Computed values

A (101) slab of Al9Ir2Sr (No. 141) was studied in r2SCAN meta-GGA, where its surface energy equals 0.99 J/m².
A (21-31) slab of Cu17Y2 (No. 166) was studied in r2SCAN meta-GGA, where its surface energy equals 1.59 J/m².
The (112) surface of BaPd2As2 (P4/mmm) was studied in r2SCAN meta-GGA, where its surface energy equals 0.75 J/m².
Within DFT (PBEsol), a (310) slab of Zr6As2O (No. 12) is found to have a surface energy of 1.58 J/m².
The (100) surface of AgMg2GaS4 (Pmn21) was studied in r2SCAN+rVV10, where its surface energy equals 0.67 J/m².
The (201) surface of Mg4TeSe2S (P-4m2) was studied in r2SCAN+rVV10, where its surface energy equals 0.70 J/m².
The (210) surface of Ta4BTe8 (Pbam) was studied in r2SCAN+rVV10, where its surface energy equals 0.44 J/m².
Within r2SCAN meta-GGA, a (0001) slab of Co3Mg2Si (No. 194) is found to have a surface energy of 1.84 J/m².
A (111) slab of AgCu9 (No. 47) was studied in r2SCAN meta-GGA, where its surface energy equals 1.49 J/m².
Within r2SCAN meta-GGA, a (111) slab of Be2CuRh (No. 123) is found to have a surface energy of 2.16 J/m².
A (10-17) slab of K2N3Br (No. 166) was studied in r2SCAN meta-GGA, where its surface energy equals 0.21 J/m².
Within r2SCAN meta-GGA, the (10-10) surface of SrAu5 (P6/mmm) is found to have a surface energy of 0.88 J/m².
Within r2SCAN meta-GGA, a (100) slab of Ga7InMg16Ag8Te32 (No. 121) is found to have a surface energy of 0.87 J/m².
A (001) slab of InSb15Br48 (No. 8) was studied in r2SCAN+rVV10, where its surface energy equals 0.13 J/m².
Within r2SCAN+rVV10, a (010) slab of Sn15HfH64 (No. 1) is found to have a surface energy of 0.07 J/m².
Within r2SCAN meta-GGA, the (111) surface of Zr3Ni3C (Fd-3m) (no spin) is found to have a surface energy of 1.92 J/m².
Within r2SCAN meta-GGA, the (103) surface of MgBeSn2P4 (I-4) (remark: may be polar) is found to have a surface energy of 0.91 J/m².
A (041) slab of Ag3Tb2RbTe5 (No. 63) was studied in r2SCAN+rVV10 (remark: perhaps lowered by a distortion), where its surface energy equals 0.48 J/m².
The (113) surface of Sc2PdAl8 (P4/mmm) was studied in DFT-LDA, where its surface energy equals 1.41 J/m².
Within r2SCAN meta-GGA, a (11-1) slab of Ta2Nd5O12 (No. 12) is found to have a surface energy of 1.11 J/m².
A (101) slab of WTiSi (No. 62) was studied in r2SCAN meta-GGA, where its surface energy equals 2.48 J/m².
Within r2SCAN+rVV10, the (001) surface of Sc3InS (Pnma) is found to have a surface energy of 1.45 J/m².
A (011) slab of HfCuKS3 (No. 63) was studied in r2SCAN+rVV10, where its surface energy equals 0.64 J/m².
Within r2SCAN meta-GGA, a (132) slab of CdMg2S3 (No. 43) is found to have a surface energy of 0.61 J/m².
The (021) surface of PdCu5Ga2 (Pbam) was studied in r2SCAN meta-GGA, where its surface energy equals 1.45 J/m².
The (110) surface of L10 MnPd (P4/mmm) was studied in r2SCAN meta-GGA, where its surface energy equals 1.76 J/m².
A (10-14) slab of LuGaB2O6 (No. 148) was studied in r2SCAN meta-GGA, where its surface energy equals 0.91 J/m².
The (001) surface of Ti7AgAl24 (P4/mmm) was studied in r2SCAN meta-GGA, where its surface energy equals 1.71 J/m².
The (110) surface of Pd7Te (Fm-3m) was studied in r2SCAN meta-GGA, where its surface energy equals 1.35 J/m².
Within r2SCAN meta-GGA, a (130) slab of Ba5B3O9CN (No. 20) is found to have a surface energy of 0.76 J/m².
A (001) slab of Zn3Ni12Cr (No. 123) was studied in r2SCAN meta-GGA, where its surface energy equals 2.19 J/m².
Within r2SCAN meta-GGA, the (112) surface of Pd3Cd (I4/mmm) is found to have a surface energy of 1.29 J/m².